{"compound": "magnesium beryllium phosphide MgBe2P2", "space_group": "P-3m1", "method": "r2SCAN+rVV10", "splitting between the top two valence bands at the VBM [eV]": 0.00, "smallest energy separation to the next band among states near the valence band maximum [eV]": 0.00, "energy separation between the VBM and the opposite-spin valence band edge [eV]": 0.00}
{"compound": "PdZnIn intermetallic", "space_group": "Cmcm", "method": "r2SCAN+rVV10", "E_f [eV per atom]": -0.4}
{"compound": "MgSb4Te7", "space_group": "P-3m1", "method": "AMSET without the carriers' screening of phonons (r2SCAN's bands fitted to HSE06's, with spin-orbit coupling)", "1/τ_POP (holes, pure crystal, 600 K) [per ps]": 72.1}
{"compound": "calcium yttrium selenide Ca2YSe3", "space_group": "P-3m1", "method": "r2SCAN+rVV10", "total magnetic moment per atom [Bohr magnetons per atom]": 0.0}
{"compound": "Ag2ZnIn2S5", "space_group": "C2221", "method": "hybrid DFT (HSE06)", "theoretical min. direct gap [eV]": 1.74}
{"compound": "tetragonal NbO5P", "method": "DFT (r2SCAN)", "remark": "without LO-TO splitting", "highest phonon wavenumber at q = 0 (without LO–TO splitting) [cm-1]": 1171}
{"compound": "MgHf4N5", "space_group": "I4/m", "system": "anion: N", "method": "DFT (r2SCAN)", "hydrolysis reaction energy ΔE for NH3 generation [eV per H₂O]": -1.79}
{"compound": "gold arsenide AuAs2", "space_group": "Pa-3", "method": "DFT (r2SCAN)", "density [g/cm³]": 9.42, "E_hull (compound itself excluded from the hull) [meV per atom]": 41, "atomisation energy per atom [eV per atom]": 3.05, "N(EF) [per eV per atom]": 0.45}
{"compound": "VO2(B)", "space_group": "C2/m", "measured": "density = 4.05 g/cm³ (VO2(B))", "method": "r2SCAN+U", "density [g/cm³]": 4.03, "E_hull (compound itself excluded from the hull) [meV per atom]": 8, "N(EF) [per eV per atom]": 0.25}
{"compound": "Ca3Al", "space_group": "P63/m", "method": "Meep, on r2SCAN", "WGP ER (λ = 365 nm) [dB]": 12.3, "TM transmittance of the wire-grid polarizer at 365 nm [%]": 56}
{"compound": "KSi3As3", "space_group": "Pbam", "method": "G0W0@r2SCAN", "theoretical difference between the direct and fundamental G0W0 band gaps without excitonic effects [eV]": 0.05}
{"compound": "potassium chromium oxide K2CrO3", "space_group": "Cmc21", "method": "r2SCAN+U", "bulk modulus B0 [GPa]": 46}